First-principles data

According to r²SCAN+rVV10, Fr2MnVS4 (C2/c, No. 15) has an electron occupation of the 3d subshell per manganese atom of 5.4, a centre of gravity of the occupied Mn 3d states with respect to the top of the valence band of -2.86 eV, an electron occupation of the 3d subshell per vanadium atom of 3.8, a centre of gravity of the occupied V 3d states with respect to the top of the valence band of -2.85 eV, an electron occupation of the 3p subshell per sulfur atom of 4.9 and a centre of gravity of the occupied S 3p states with respect to the top of the valence band of -3.05 eV.
At the r²SCAN level, Y2TiAlN (P4/mmm, No. 123) shows an ε_2^inter(3 eV) of 14 and an ε_2^inter(5 eV) of 5.7.
At the r²SCAN level, Zr2TaMo (P4mm, No. 99) shows an ε_2^inter(0.5 eV) of 111, an ε_2^inter(0.75 eV) of 63, an ε_2^inter(1 eV) of 39, an ε_2^inter(1.25 eV) of 27, an ε_2^inter(1.5 eV) of 26 and an ε_2^inter(2 eV) of 22.
At the r²SCAN+rVV10 shifted to the HSE06 gap level, CsPrTiS4 (P21/m) shows a refractive index n for 589 nm light polarised normal to (001) of 2.34, a refractive index n along [010] at λ = 589 nm of 2.39 and an index of refraction for a-polarized light (589 nm) of 2.48.